First-principles data

- orthorhombic ordered Ga₀.₇₅Al₀.₂₅As₀.₈₇₅Sb₀.₁₂₅ (Pmm2, #25), S_{As} (site 3 of 4), 1 of 14 replaced: DFT (PBEsol) ΔE_sub 0.22 eV
- orthorhombic ordered Ga₀.₇₅Al₀.₂₅P (C222₁, #20), Pb_{Al}, 1 of 8 replaced: DFT (PBEsol) ΔE_sub 2.70 eV
- monoclinic Sb₂AsS₂ (C2/m, #12), Zn_{Sb} (3-fold site), 1 of 12 replaced: SevenNet-0 (machine-learned potential) (remark: doubtful: it includes the strain energy of another functional's geometry) ΔE_sub -0.03 eV
- trigonal ordered Cd₀.₈₇₅Hg₀.₁₂₅S₀.₇₅Te₀.₂₅ (P3m1, #156), P_{S} (site 1 of 6), 1 of 18 replaced: HSE06 hybrid DFT (remark: doubtful: it includes the strain energy of another functional's geometry) ΔE_sub 2.48 eV